Calculated properties

Within MACE-MPA-0+D3(BJ) (machine-learned potential), Mg₄HgSeTe₄ (space group No. 44) is found to have an elastic Debye temperature of 174.7 K.
Within PET-MAD-S 1.6 (machine-learned potential), ZnCd4Se4S (space group I-4) is found to have an elastic Debye temperature of 204.3 K.
ScInTe₂ (space group No. 166) was studied in DFT (PBEsol), where its elastic Debye temperature equals 218.7 K.
Within HSE06 hybrid DFT, LiLuSeS (space group No. 1) is found to have an elastic Debye temperature of 271.9 K.